DFT results

r²SCAN+rVV10//rev-vdW-DF2 gives the reaction MoCl4* + Al* → MoCl3* + AlCl* on Mo(111) (remark: this method puts whole depositions too far uphill) a reaction energy (each species adsorbed separately) of -1.81 eV.
LAK + Landauer transport gives Ni substituting for Mo at the (112)[1-10] symmetric tilt grain boundary in C11b MoSi2 (1.22 solute atoms per nm²) (remark: the same calculation in r2SCAN missed its lab check on pure metals' clean boundaries; the functionals differ widely on the added resistance; may not be converged; sensitive to the cell, as the crystal has few channels) a specific resistance added to the clean boundary's of 5 fΩ m², a specific resistance of 21.4 fΩ m², a mean electron reflection probability of 71.3 % and a Landauer conductance per area of 0.03338 ×10¹⁵ S/m².
rev-vdW-DF2 gives the step in which surface-bound Al(N(CH3)2)2 and Ti(CH3)Cl3 react to leave Al(N(CH3)2)2Cl and Ti(CH3)Cl2 bound to the aluminum-terminated (110) face of gamma-TiAl (remark: close to its periodic image, so may depend on the cell's size) a Ti-Cl distance in the transition state (breaking bond) of 3.87 Å, a Al-Cl distance in the transition state (forming bond) of 3.10 Å, a magnitude of the transition state's imaginary frequency (rigid slab) of 81 cm-1, a net Bader charge on the adsorbate in the transition state of -2.54 e and a zero-point correction to the forward barrier of -0.01 eV.
B3LYP-D4/C-PCM gives the second intermediate in the aqueous cleavage of the Si-Si bond of Si(OH)3-SiH3 (a cluster model of silicon) by F⁻ (3 further explicit waters, etchant at 1 mol/L, associative path; at this point: with the bond broken and a new group on the center) a Si-Si distance (bond to the leaving group) of 4.203 Å, a Si-F distance (new bond) of 1.626 Å and an angle between the new bond and the bond to the leaving group of 82 degrees.
transition-state theory on optB88-vdW//r²SCAN+rVV10 predicts that the reaction [C6H6N]* + Mo(MeCp)(CO)2(NO) → [C6H6N]Mo(MeCp)(CO)(NO)* + CO (Mo(MeCp)(CO)2(NO) = dicarbonyl(methylcyclopentadienyl)(nitrosyl)molybdenum) at a full inhibitor layer of aniline (bound by aniline + OH* → C6H6N* + H2O; 4.5 per nm²) on a-Al2O3 slab with 7.2 surface OH per nm² (1.11 nm² surface unit cell, gas-phase pressure of 10 Pa) (remark: not checked against measurements; from a constrained structure, not a true saddle; one patch of a glass that a learned potential made; the slab has a lower form; with estimated vibrations) has a Arrhenius activation energy of the reaction from the adsorbed state (250 °C) of 4.80 eV, a log10 of the rate constant of the reaction from the adsorbed state in s⁻¹ (250 °C) of -34.9 and a log10 of the reaction probability per collision (250 °C) of -46.5.
HISS + transition-state theory with a kT/h prefactor gives a Si dangling bond (backed by three O) near the interface of SiO2 on Si(001) (model 3) (3.6 Å into the amorphous SiO2 from interface 2, total charge +1, reaction: Si-H + H on an anion → bare Si + H2) (remark: one path at one site in one model; the same calculation in HSE06 missed its lab check) a log10 of the zero-point-corrected forward rate per second (at 125 °C) of 4.0, a log10 of the zero-point-corrected forward rate per second (at 400 °C) of 7.9, a log10 of the zero-point-corrected reverse rate per second (at 125 °C) of 7.4 and a log10 of the zero-point-corrected reverse rate per second (at 400 °C) of 9.9.
ωB97X-D3(BJ) gives gaseous SnMe3F⁻ (doublet, anion of: fluorotrimethyltin) (remark: the ion is at best metastable) a highest Hirshfeld spin population on one methyl ligand of 0.22 and a Hirshfeld spin population on the F atom of 0.12.
r²SCAN+rVV10 on rescaled rev-vdW-DF2 geometries predicts that substitutional N at a site 4.4 Å below the Ru(10-11) surface (N shifts off the site during geometry optimization) (remark: the same calculation in rev-vdW-DF2 missed its lab check on pure metals) has a substitution energy (N taken from gaseous NH3 minus 3/2 H2, Ru returned to solid Ru) of 4.27 eV.
optB88-vdW//rev-vdW-DF2 gives the reaction CH3CCHCCH* → CH3CCHC* + CH* on Ni/Si-terminated NiSi(111) (remark: the same calculation in rev-vdW-DF2 missed its lab check) an activation barrier from the adsorbed reactant of 1.66 eV.
PBEsol predicts that InIrLi2 (F-43m) has a lattice constant a of 6.232 Å.
PBEsol on HSE06 geometries gives the Mg–vacancy complex (Mg_Ga–V_Ga) in GaN (gallium mononitride) (charge -1, spin 3/2, about C1 symmetry, nucleus: Ga with 4 N at 1.89 to 1.97 Å, 1.89 Å from the atom with the most spin) a quadrupole coupling eQVzz/h of ⁶⁹Ga of 14.5 MHz and a net spin on the atom (in its Voronoi cell) of 0.000 electrons.
RPA+rSE@PBEsol//r²SCAN+rVV10 gives AlMe3 adsorbed on β-Si3N4(0001) with 6.0 OH and 6.0 NH per nm² (intact molecule, surface coverage 0.67 nm^-2) (remark: not checked against measurements; counts from the monomer, though the vapour can be largely dimers; the surface is metastable, as it has a lower form) an adsorption energy (negative if bound) of -1.05 eV.
r²SCAN+rVV10 predicts that the reaction HBr(g) → HBr(surface, split or whole) on HBr/m-ZrO2(-111) at a coverage of 10.5 HBr per nm², starting from the clean surface (in-plane supercell area: 1.33 nm2) (remark: not checked against measurements; a rebuilt layer, which a real surface needn't reach) has a mean reaction energy (from zero up to this coverage) of -0.98 eV and a mean reaction energy (from 6.8 per nm² up to this coverage) of -0.10 eV.
ωB97M-V//ωB97X-D3(BJ) predicts that the gas-phase reaction Al(CH3CH(CH3)O)(CH3)2 + cyclo[OSiH2OSiH2OSiH2OSiH2] → Al(OSiH2OSiH2OSiH2OSiH2OCH(CH3)2)(CH3)2 (second reactant: a molecular model of a siloxane ring of four Si; surface modeled: silica) (remark: not checked against measurements) has a transition-state enthalpy at 298 K (relative to the separated reactants, singlet path, step 2 of 2) of -89.7 kJ/mol.
HSE06//r²SCAN+rVV10 predicts that the reaction OH(surface) + HF(g) → F(surface) + H2O(g) on hydroxylated β-Ga2O3(010), with 5.8 terminal OH and 5.8 bridging OH per nm², after replacing 5.8 OH per nm² by F (1.37 nm² cell) (remark: not checked against measurements) has a mean reaction energy (from zero up to this coverage) of -0.32 eV and a mean reaction energy (from 2.9 per nm² up to this coverage) of -0.21 eV.
r2SCAN gives a Ga atom (bonded to 4 O; 3.47 Å from the defect) at interstitial H (charge -1; as a hydroxyl; nearest metals Zn at 2.4 Å, Zn at 2.5 Å, Zn at 2.8 Å, In at 2.9 Å and Ga at 2.9 Å) in amorphous In-Ga-Zn oxide (In:Ga:Zn = 1:3:2) (remark: such values missed their lab check; a learned potential made the glass; metals trap two of the electrons, and in HSE06 such forms are almost never as stable as charge +1) a quadrupole coupling C_Q of ⁷¹Ga of -20.1 MHz and a field-gradient asymmetry η of 0.61.
PBEsol gives off-center S_Sc in Al3Sc (scandium trialuminide) (Pm-3m) (remark: not checked against measurements) a formation energy relative to that of S's most stable site (extreme Al-rich limit, where a native defect costs no energy) of 0.00 eV, a formation energy relative to that of S's most stable site (extreme Sc-rich limit, where a native defect costs no energy) of 2.86 eV and a formation energy relative to that of S's most stable site (chemical potentials midway between their two extremes) of 1.17 eV.
r2SCAN predicts that Ag on the Sn site in rutile tin(IV) oxide (P42/mnm) (global-minimum configuration found for each charge state) (remark: the supercell may bias an open shell's anisotropy; not checked against measurements) has a lowest principal value of the elastic dipole (positive if it expands the crystal) (charge -1, Fermi level at the valence band top) of 4.0 eV, a middle principal value of the elastic dipole (positive if it expands the crystal) (charge -1, Fermi level at the valence band top) of 6.0 eV and a highest principal value of the elastic dipole (positive if it expands the crystal) (charge -1, Fermi level at the valence band top) of 6.2 eV.
r2SCAN gives a free-standing 1.33 nm diameter [0001] nanowire of WC (P-6m2) (38 atoms per repeat, as W19C19) (remark: this method missed its lab check on elements' work functions; partly reconstructed from the ideal cut; magnetic here, unlike the bulk, perhaps spuriously) a work function of 4.97 eV.
CCSD(T)//PBE0-D3(BJ) gives gaseous WOCl4 (10 Pa in 100 Pa of N2) (remark: not checked against measurements) a log10 of the equilibrium fraction of formula units that are monomers (100 °C) of 0.0, a log10 of the equilibrium fraction of formula units that are monomers (200 °C) of 0.0, a log10 of the equilibrium fraction of formula units that are monomers (300 °C) of 0.0 and a log10 of the equilibrium fraction of formula units that are monomers (400 °C) of 0.0.
r²SCAN+rVV10//rev-vdW-DF2 predicts that the O-covered (10.7 atoms/nm²), Al/Ni-terminated NiAl(110) surface with one I adatom added (periodic surface cell of 0.94 square nanometres) (remark: the same calculation in rev-vdW-DF2 missed its lab check on clean surfaces; the surface itself rearranges) has an adsorption energy (negative if bound) of -2.76 eV and a change in adsorption energy from the clean surface (positive if weaker) of 0.14 eV.
LAK ΔSCF on r²SCAN geometries predicts that an O atom (of a hydroxyl; neighbours Ga at 1.88 Å (which has 4 O), Zn at 2.10 Å (5 O), Zn at 2.23 Å (5 O); H at 0.973 Å; 0.97 Å from the defect) at interstitial H (charge +1; as a hydroxyl; nearest metals Ga at 2.4 Å, Zn at 2.5 Å, Zn at 2.7 Å, Zn at 2.8 Å and Ga at 2.9 Å) in amorphous InGaZnO4 (remark: a learned potential made the glass; includes a lasting rearrangement of the glass; without the cell's charged background, about 0.2 eV higher per unit of positive charge) has a core-level O 1s binding-energy shift (relative to its element's mean in the defect-free film) of 1.93 eV.
transition-state theory on optB88-vdW//r²SCAN+rVV10 gives tricarbonyl(cycloheptatriene)molybdenum adsorbed on a full inhibitor layer of bis(dimethylamino)dimethylsilane (bound by SiMe2(NMe2)2 + H* → SiC4H12N* + C2H7N; 2.1 per nm²), less one molecule per cell, on a-SiO2 slab with 4.1 surface OH per nm² (1.45 nm² surface unit cell, gas-phase pressure of 10 Pa) (remark: not checked against measurements; one patch of a glass that a learned potential made; the reference layer relaxed to a lower form; the slab has a lower form; with estimated vibrations) a log10 of the equilibrium fractional coverage by the intact molecule, ignoring reactions (250 °C) of -4.9.
r2SCAN gives interstitial H at the coincidence interface of Si-terminated CoSi2(111) with N-terminated wurtzite AlN(000-1) (one solute atom per 1.10 nm², matched at 9:13 surface cells, rotated by 13.9°, AlN strained by 0.7% and 0.7%) (remark: this method missed its lab check; an idealized interface, with no sites tried inside the AlN; the conductor would break within itself first; includes a transfer of charge that parted faces wouldn't have) a Rice-Wang change in the work of separation per solute atom (negative if embrittling) (solute on the AlN fracture surface) of -2.14 eV and a change in the work of separation per area (solute on the AlN fracture surface) of -0.31 J/m².